{"compound": "RhPt2Zn", "space_group": "I4/mmm", "method": "DFT (PBEsol)", "formation energy [eV/atom]": -0.24}
{"compound": "orthorhombic V5Ni", "space_group": "No. 65", "method": "DFT (PBEsol)", "formation energy [eV/atom]": -0.07}
{"compound": "monoclinic IrPtPd2Ge4", "space_group": "No. 6", "method": "LAK", "remark": "doubtful: it includes the strain energy of another functional's geometry", "formation energy [eV/atom]": -0.35}
{"compound": "tetragonal SrPdP", "space_group": "No. 109", "method": "BLYP", "remark": "doubtful: it includes the strain energy of another functional's geometry", "formation energy [eV/atom]": -1.02}
{"compound": "tetragonal WRuNi2", "space_group": "No. 119", "method": "HSE06 hybrid DFT", "remark": "doubtful: it includes the strain energy of another functional's geometry", "formation energy [eV/atom]": 0.03}
{"compound": "Sr2PdO4", "space_group": "Pbam", "method": "MACE-MPA-0+D3(BJ) (machine-learned potential)", "formation energy [eV/atom]": -2.02}
{"compound": "orthorhombic GdMnO3", "space_group": "No. 62", "method": "r2SCAN meta-GGA", "remark": "not the ground state", "formation energy [eV/atom]": -2.98}
{"compound": "hexagonal Lu3Au5", "space_group": "No. 189", "method": "DFT (PBEsol)", "formation energy [eV/atom]": -0.79}
{"compound": "monoclinic MoSn4S10", "space_group": "No. 12", "method": "r²SCAN+rVV10", "formation energy [eV/atom]": -0.59}
{"compound": "monoclinic Mg3Hf2TiN6", "space_group": "No. 12", "method": "DFT (PBEsol)", "formation energy [eV/atom]": -1.50}
{"compound": "orthorhombic ordered ZrTe0.5Se1.5", "space_group": "No. 31", "method": "rev-vdW-DF2", "formation energy [eV/atom]": -1.24}
{"compound": "cubic SnS2", "space_group": "No. 227", "method": "r2SCAN meta-GGA", "formation energy [eV/atom]": -0.50, "expt.": "SnS2 (P-3m1): formation enthalpy = -167 kJ/mol, or -0.577 eV/atom (298 K)"}
{"compound": "monoclinic ordered CdSe0.2S0.4Te0.4", "space_group": "No. 8", "method": "HSE06 hybrid DFT", "formation energy [eV/atom]": -0.66}
{"compound": "monoclinic PdTa2S4TeSe", "space_group": "No. 8", "method": "MS1", "remark": "doubtful: it includes the strain energy of another functional's geometry", "formation energy [eV/atom]": -0.74}
{"compound": "trigonal SnGeSiO6", "space_group": "No. 149", "method": "r²SCAN+rVV10", "remark": "doubtful: it includes the strain energy of another functional's geometry", "formation energy [eV/atom]": -2.30}
{"compound": "monoclinic Hf2PtSe3Te3", "space_group": "No. 8", "method": "rVV10", "formation energy [eV/atom]": -0.76}